First-principles data

## CaV2O5 in P21/m
PBEsol+DMFT results
largest lasting moment of a d shell in the paramagnet: 0.999 μB
largest instantaneous moment of a d shell: 1.579 μB

## MnPt₄Co₃Ni in Imm2
PBEsol+DMFT results
largest lasting moment of a d shell in the paramagnet: 3.666 μB
largest instantaneous moment of a d shell: 3.818 μB

## ScRu₂Ge₂ in I4/mmm, Ga replacing Ge (GaGe), 25% Ga-doped
PBEsol+DMFT results
largest lasting moment of a d shell in the paramagnet: 0.080 μB
largest instantaneous moment of a d shell: 1.454 μB

## Ni6InGa in P4/mmm, neutral In-on-Ni antisite (next to 4 In and 8 Ni), 32-atom cell
PBEsol+DMFT results
largest lasting moment of a d shell in the paramagnet: 0.212 μB
largest instantaneous moment of a d shell: 1.021 μB

## Fe₃Ir in P4/mmm, Ni replacing Ir (NiIr), 1 of 8 replaced
PBEsol+DMFT results
largest lasting moment of a d shell in the paramagnet: 2.389 μB
largest instantaneous moment of a d shell: 2.677 μB

## Fe₂CoGe in F4̄3m
PBEsol+DMFT results
largest lasting moment of a d shell in the paramagnet: 2.455 μB
largest instantaneous moment of a d shell: 2.681 μB

## gamma-iron, substitutional Ag (AgFe), 1 of 27 replaced
PBEsol+DMFT results
largest lasting moment of a d shell in the paramagnet: 1.776 μB
largest instantaneous moment of a d shell: 2.402 μB

## Na₃NbSe₄ in I4̄3m
PBEsol+DMFT results
largest lasting moment of a d shell in the paramagnet: 0.000 μB
largest instantaneous moment of a d shell: 1.656 μB

## Zr₈Cu₂GaPd in P422
PBEsol+DMFT results
largest lasting moment of a d shell in the paramagnet: 0.009 μB
largest instantaneous moment of a d shell: 0.800 μB
mass enhancement of the quasiparticles: 1.001

## CaRu₂O₆ in P3̄1m
PBEsol+DMFT results
largest lasting moment of a d shell in the paramagnet: 0.864 μB
largest instantaneous moment of a d shell: 1.888 μB

## (100) KFeAs surface in P4/nmm, d_slab = 3.8 Å
PBEsol+DMFT results
largest lasting moment of a d shell in the paramagnet: 1.958 μB
largest instantaneous moment of a d shell: 2.348 μB

## VGeSb, (100)-cut slab, approximately 7 Å thick, indexed in the unit cell of the ordered structure
PBEsol+DMFT results
largest lasting moment of a d shell in the paramagnet: 1.884 μB
largest instantaneous moment of a d shell: 2.573 μB

## ZrNb2VN4 in Imm2, (100) surface, 4.5 Å film
PBEsol+DMFT results
largest lasting moment of a d shell in the paramagnet: 0.965 μB
largest instantaneous moment of a d shell: 1.908 μB
mass enhancement of the quasiparticles: 1.276

## (110) RuPt surface in P4/mmm, d_slab = 5.7 Å
PBEsol+DMFT results
largest lasting moment of a d shell in the paramagnet: 0.415 μB
largest instantaneous moment of a d shell: 1.721 μB
mass enhancement of the quasiparticles: 1.280

## Fe3SnGe in R-3m, (10-11) surface, 4.2 Å film
PBEsol+DMFT results
largest lasting moment of a d shell in the paramagnet: 2.167 μB
largest instantaneous moment of a d shell: 2.523 μB

## SrMnRhGe₂ in I4̄m2
PBEsol+DMFT results
largest lasting moment of a d shell in the paramagnet: 2.601 μB
largest instantaneous moment of a d shell: 3.020 μB